Calculated properties

[RPBE] H diffusion along the coincidence interface of Ru(0001) with O-terminated α-quartz SiO2(0001), 13:4 surface unit cells, twist angle 13.9°, in-plane strain in SiO2 of -0.9% and -0.9% (remark: the same calculation in r2SCAN missed its lab check; an idealized interface; metastable, as the host can rebuild around the defect; some host atoms leave their sites in the lowest form): interstitial H Em ∥ [2-1-10] = 1.49 eV, interstitial H Em ∥ [01-10] = 1.49 eV
[r2SCAN] H diffusion along the coincidence interface of Ru(0001) with TiN(001), 16:11 surface unit cells, twist angle 4.3°, in-plane strain in TiN of 3.1% and -0.2% (remark: this method missed its lab check; an idealized interface): interstitial H Em ∥ [2-1-10] = 0.45 eV, interstitial H Em ∥ [01-10] = 0.45 eV